Computed values

zinc-blende indium phosphide (space group F-43m, no. 216), V_P–Si_In complex, charge +1, spin 1/2, about Cs symmetry by HSE06 → summed spin population Σρ(In) 0.17 electrons, summed spin population Σρ(P) 0.30 electrons, summed spin population Σρ(Si) 0.52 electrons
bixbyite indium oxide, Rh_In center, charge +1, spin 1/2, on the In site with 6 O at a mean 2.18 Å, about Ci symmetry by DD-PBE0 on HSE06 geometries → summed spin population Σρ(In) 0.01 electrons, summed spin population Σρ(O) 0.23 electrons, summed spin population Σρ(Rh) 0.76 electrons